formula; symmetry; case; theory; result
tetragonal Sr₂AlNbO₆; P4/mmm; lattice fixed to that of Sr₂ScNbO₆; PBEsol; calculated smallest direct gap 1.320 eV
hexagonal NaBiO₂; P6₃/mmc; -; MACE-MPA-0 (machine-learned potential); formation energy -1.29 eV/atom